DFT results

CdGeAs$_{2}$(110) (I$\bar{4}$2d)/AlInAs$_{2}$(100) (P$\bar{4}$m2) [zincblende (110)] heterojunction
functional: r2SCAN+rVV10
remark: not checked against measurements
hole barrier from the film into the substrate: 0.21 eV
electron barrier from the substrate into the film: -0.80 eV

CdSnP$_{2}$(100) (I$\bar{4}$2d)/AlInP$_{2}$(001) (P$\bar{4}$m2) [zincblende (100)] heterojunction, lattice match 4
functional: DFT-HSE06
remark: not checked against measurements
hole barrier from the film into the substrate: 0.24 eV
electron barrier from the substrate into the film: -0.74 eV

AgBr(100) (Fm$\bar{3}$m)/AgAlS$_{2}$(101) (I$\bar{4}$2d) heterojunction
functional: r2SCAN+rVV10 with HSE06 band edges
hole barrier from the film into the substrate: -0.12 eV
electron barrier from the substrate into the film: -1.36 eV

Fm-3m LiF(100) on Fdd2 TiP2S6(100)
functional: r2SCAN+rVV10 with HSE06 band edges
hole barrier from the film into the substrate: -2.32 eV
electron barrier from the substrate into the film: 7.20 eV

SiGe(110) (F$\bar{4}$3m)/MoS$_{2}$(0001) (R3m) heterojunction
functional: r2SCAN+rVV10 with HSE06 band edges
hole barrier from the film into the substrate: 0.43 eV
electron barrier from the substrate into the film: 0.02 eV

WS$_{2}$(0001) (P6$_{3}$/mmc)/MoS$_{2}$(0001) (R3m) heterojunction
functional: r2SCAN+rVV10 with HSE06 band edges
hole barrier from the film into the substrate: 0.23 eV
electron barrier from the substrate into the film: 0.33 eV

CaAgAs(10$\bar{1}$0) (P$\bar{6}$2m)/MoS$_{2}$(0001) (P6$_{3}$/mmc) heterojunction
functional: r2SCAN+rVV10 with HSE06 band edges
hole barrier from the film into the substrate: 1.14 eV

Immm Li2PdO2(001) on P63/mmc YCuO2(10-10)
functional: r2SCAN+rVV10 with HSE06 band edges
hole barrier from the film into the substrate: -0.55 eV
electron barrier from the substrate into the film: -1.23 eV

CdZnTe$_{2}$(100) (P$\bar{4}$m2) [zincblende (110)]/BeO(10$\bar{1}$0) (P6$_{3}$mc) heterojunction
functional: r2SCAN+rVV10 with HSE06 band edges
hole barrier from the film into the substrate: 3.49 eV
electron barrier from the substrate into the film: -4.58 eV

SrMoO$_{4}$(001) (I4$_{1}$/a)/CuBr(100) (F$\bar{4}$3m) heterojunction
functional: r2SCAN+rVV10 with HSE06 band edges
hole barrier from the film into the substrate: -3.45 eV
electron barrier from the substrate into the film: -0.46 eV

ThOTe(001) (P4/nmm)/TbPO$_{4}$(110) (I4$_{1}$/amd) heterojunction
functional: r2SCAN+rVV10 with HSE06 band edges
remark: 4f levels left out
hole barrier from the film into the substrate: 3.07 eV
electron barrier from the substrate into the film: -4.30 eV

R-3m Bi2Te2Se(0001) on I41/amd GdVO4(100)
functional: r2SCAN+rVV10 with HSE06 band edges
remark: 4f levels left out
hole barrier from the film into the substrate: 3.15 eV